DFT results

Within HSE06, RuSn₄P₄ (No. 1) is found to have a formation enthalpy of -0.22 eV atom⁻¹.
SnCO₂Cl (No. 12) was studied in r²SCAN, where its formation enthalpy equals -1.23 eV atom⁻¹.
Within LDA, BaNiZn (P63/mmc) (remark: doubtful: it includes the strain energy of another functional's geometry) is found to have a formation enthalpy of -0.04 eV atom⁻¹.
Ba₂TiSnSe₆ (No. 225) was studied in PBEsol, where its formation enthalpy equals -1.12 eV atom⁻¹.
Within LDA, chromatite (CaCrO₄) is found to have a formation enthalpy of -2.70 eV atom⁻¹. As measured, it has a formation enthalpy of -1379.1 kJ/mol (single crystal, 298 K).
CaCo₂GeP (No. 107) was studied in r2SCAN+rVV10, where its formation enthalpy equals -0.66 eV atom⁻¹.
Au₃Sn₄ (No. 12) was studied in HSE06, where its formation enthalpy equals -0.10 eV atom⁻¹.
NiAu₃Al₈ (No. 221) was studied in r2SCAN+rVV10, where its formation enthalpy equals -0.47 eV atom⁻¹.
HgMgSe2 (P3m1) was studied in PET-OMAD-S (machine-learned potential), where its formation enthalpy equals -0.70 eV atom⁻¹.
Ba₂InTaO₆ (No. 225) was studied in PBEsol, where its formation enthalpy equals -2.77 eV atom⁻¹.
RuCo₂NiSi₈ (No. 123) was studied in mBEEF (remark: doubtful: it includes the strain energy of another functional's geometry), where its formation enthalpy equals -0.33 eV atom⁻¹.
Y4InGaN6 (P2/m) was studied in PET-OMat-S (machine-learned potential), where its formation enthalpy equals -1.11 eV atom⁻¹.
Within r²SCAN, Hf₂InC (No. 160) is found to have a formation enthalpy of -0.82 eV atom⁻¹.
Bi₂AsN (No. 123) was studied in optB88-vdW, where its formation enthalpy equals 0.65 eV atom⁻¹.
Within TM, MgGa₂Te₄ (No. 166) (remark: doubtful: it includes the strain energy of another functional's geometry) is found to have a formation enthalpy of -0.44 eV atom⁻¹.
SrCaMgS₃ (No. 15) was studied in rev-vdW-DF2 (remark: doubtful: it includes the strain energy of another functional's geometry), where its formation enthalpy equals -2.00 eV atom⁻¹.
Within HSE06, ZrSi (Cmcm) (remark: doubtful: it includes the strain energy of another functional's geometry) is found to have a formation enthalpy of -0.57 eV atom⁻¹. Measurements on ZrSi (B27 orthorhombic, Pnma) find a formation enthalpy of -35 kcal/mol.
Within MS-PBEl, TiIrRhAl6 (P4mm) is found to have a formation enthalpy of -0.46 eV atom⁻¹.
Within rev-vdW-DF2, Sc₆Sb₂PS₃ (No. 12) (remark: doubtful: it includes the strain energy of another functional's geometry) is found to have a formation enthalpy of -1.58 eV atom⁻¹.
Within SCAN, In₃P₂Sb (No. 8) (remark: doubtful: it includes the strain energy of another functional's geometry) is found to have a formation enthalpy of -0.23 eV atom⁻¹.
KAu₂PSe₄ (No. 23) was studied in PBEsol, where its formation enthalpy equals -0.31 eV atom⁻¹.
Ti₂Si (No. 189) was studied in PET-OMat-S (machine-learned potential), where its formation enthalpy equals -0.67 eV atom⁻¹.
Hf₃S₅Se (No. 8) was studied in rVV10, where its formation enthalpy equals -1.63 eV atom⁻¹.
ScSBr (No. 12) was studied in r²SCAN (remark: doubtful: it includes the strain energy of another functional's geometry), where its formation enthalpy equals -2.04 eV atom⁻¹.